crystal  case  functional  remark  nearest-neighbour Cu–Se distance, charge state +4 [Å]  Cu displacement from the ideal lattice site, charge state +4 [Å]  nearest-neighbour Cu–Se distance, charge state +2 [Å]  Cu displacement from the ideal lattice site, charge state +2 [Å]  nearest-neighbour Cu–Se distance, charge state -2 [Å]  Cu displacement from the ideal lattice site, charge state -2 [Å]
orthorhombic Sb2Se3  Sb-site Cu (Cu_Sb), on the 4c site with 5 Se neighbours at a mean 2.84 Å  DFT-HSE06  this charge state isn't settled  2.35  2.08  2.43  1.77  2.36  1.09